Computed values

* CuSbSeTe [R-3m]: r2SCAN+D3(BJ) mean atomic volume 25 Å³/atom
* Zn2In2S5 [R3m], -2.25% biaxial strain in the (11-20) plane, other dimensions held: HSE06+D3 average nearest-neighbor distance 2.353 Å, shortest S–neighbor distance in the first coordination shell 2.219 Å, longest S bond length in the first coordination shell 2.556 Å
* Al5SiS4 [I4/m], at 12 GPa: DFT-LDA mean density of states in a window of roughly ±0.2 eV centred on E_F 0.255 states/eV per atom
* CS2 [Cmce], -1.6% biaxial strain in the (001) plane: PET-OMat-S+D3(BJ) (machine-learned potential) mean atomic volume 25 Å³/atom
* NbMo2CrN2 [P4mm], +2% biaxial strain in the (001) plane: HSE06 hybrid DFT (remark: doubtful) net spin moment 0.4 Bohr magnetons per atom
* U3RuRh2Sn3 [P-6]: DFT (PBEsol) net spin moment 0.6 Bohr magnetons per atom
* V2FePd5 [P-4m2]: MACE-MPA-0 (machine-learned potential) second-order elastic constant C44 104.9 GPa, Poisson's ratio (Hill) 0.308, longitudinal acoustic velocity (polycrystalline average) 5.059 km/s, aggregate shear-wave velocity V_S 2.665 km/s, Debye characteristic temperature from elastic data 364.6 K
* KCdCrBr6 [P312], -0.5% biaxial strain in the (0001) plane: SevenNet-l3i5 (machine-learned potential) mean atomic volume 34 Å³/atom